DFT results

Within TM, a Mo substitutional on Ir in Cr3Ir (space group Pm-3n) (1/8 substitution) (remark: doubtful: it includes the strain energy of another functional's geometry) is found to have a substitution energy of 0.85 eV.

Within r²SCAN+rVV10, W substituting for Ta in TaPtZn2 (space group P4mm) (1 in 8) is found to have a substitution energy of 0.73 eV.

Within r²SCAN+rVV10, a Re substitutional on Ag in chalcopyrite silver aluminum ditelluride (1/8 substitution) (remark: doubtful: it includes the strain energy of another functional's geometry) is found to have a substitution energy of 4.62 eV.

A Pb substitutional on Mg (5-fold site) in Mg5Si3 (space group I4/mcm) (1/40 substitution) was studied in AM05 (remark: doubtful: it includes the strain energy of another functional's geometry), where its substitution energy equals 0.68 eV.